the reaction Ru(cyclo[CCH2CH2CHCHCH2CH2CH])(CH2CHCH2)2* → Ru(CH2CHCH2)2* + cyclo[CCH2CH2CHCHCH2CH2CH]* on Ru(0001)
functional: optB88-vdW//rev-vdW-DF2
remark: the same calculation in rev-vdW-DF2 missed its lab check; the barrier may be far too high, as the path may not begin at the reactant's lowest pose
forward barrier E_a,fwd, referenced to the adsorbed reactant: 0.69 eV

reaction Al(N(CH3)2)(CH3)2* → Al(CH3)2* + N(CH3)2* on Mo(321)
functional: RPBE//rev-vdW-DF2
forward barrier E_a,fwd, referenced to the adsorbed reactant: 0.05 eV
apparent activation barrier, referenced to the gas-phase reactant: -1.46 eV

H-transfer step from adsorbed NHN to the Rh(211) surface, NHN* → N2* + H*
functional: RPBE//rev-vdW-DF2
remark: the barrier may be far too high, as the path may not begin at the reactant's lowest pose
forward barrier E_a,fwd, referenced to the adsorbed reactant: 0.63 eV

the reaction NH2N* → NHN* + H* on Ir(211)
functional: optB88-vdW//rev-vdW-DF2
remark: the same calculation in rev-vdW-DF2 missed its lab check
forward barrier E_a,fwd, referenced to the adsorbed reactant: 0.82 eV